When B2 MnPd (space group Pm-3m, no. 221) (+2.4% biaxial strain in (001), no Poisson relaxation) is calculated with WC (remark: not the ground state), the total magnetic moment per atom is 2.2 μB/atom. We ran vdW-DF-C09 on CsMnSb (space group P4/nmm) and found that its total magnetic moment per atom is 0.0 μB/atom.